Calculated properties

At the ωB97M-V/SMD//B3LYP-D4 with 12 explicit outer waters level, the aqueous equilibrium [Cu(CN)2(H2O)2]⁻ + CN⁻ ⇌ [Cu(CN)3]²⁻ + 2 H2O (ligand, in any protonation state: cyanide) (remark: this method missed its lab check; the method's mean absolute error on like measurements is 1.8 log units) shows a log10 of the binding constant at 25 °C of 6.5 and a standard Gibbs energy of reaction at 25 °C of -37.3 kJ/mol.